DFT results

* ZrTi3C4 (Cmmm): PBEsol+DMFT maximum dynamically screened moment of a d shell in the paramagnetic state 0.000 μ_B, max. instantaneous d moment 1.483 μ_B, quasiparticle mass renormalization 1.032
* L10 FePt, at 12 GPa: PBEsol+DMFT maximum dynamically screened moment of a d shell in the paramagnetic state 2.506 μ_B, max. instantaneous d moment 2.767 μ_B
* Au2 Ni1 Zn1 (Pmmm): PBEsol+DMFT maximum dynamically screened moment of a d shell in the paramagnetic state 0.254 μ_B, max. instantaneous d moment 0.974 μ_B, quasiparticle mass renormalization 1.747
* VZrSnSe6 (R3): PBEsol+DMFT maximum dynamically screened moment of a d shell in the paramagnetic state 0.693 μ_B, max. instantaneous d moment 1.921 μ_B, quasiparticle mass renormalization 1.456
* Au5 Fe1 (Cmmm), on the lattice of PdAu5: PBEsol+DMFT maximum dynamically screened moment of a d shell in the paramagnetic state 2.830 μ_B, max. instantaneous d moment 2.897 μ_B
* NbCoSn half-Heusler: PBEsol+DMFT maximum dynamically screened moment of a d shell in the paramagnetic state 0.041 μ_B, max. instantaneous d moment 1.750 μ_B
* As1 N2 Nb1 Ta2 (Amm2): PBEsol+DMFT maximum dynamically screened moment of a d shell in the paramagnetic state 0.020 μ_B, max. instantaneous d moment 1.631 μ_B, quasiparticle mass renormalization 1.042
* B19 TiAu (Pmma): PBEsol+DMFT maximum dynamically screened moment of a d shell in the paramagnetic state 0.585 μ_B, max. instantaneous d moment 1.744 μ_B, quasiparticle mass renormalization 1.623